Computed values

PBEsol ΔSCF on r2SCAN+rVV10 geometries predicts that a Cl atom (bonded to Ta, and to Hf of the surface; one of 2 alike) of intact adsorbed TaCl5 on F/a-HfO2 at 6.7 F atoms nm⁻² (coverage 0.84 × 10¹⁴ cm⁻²) (remark: not checked against measurements; one small patch, and a learned potential made the glass; the surface is metastable, as it has a lower form) has a Cl 2p3/2 CLS relative to gas-phase TaCl5 (Cl bonded to Ta, averaged over 5 atoms) of -0.71 eV.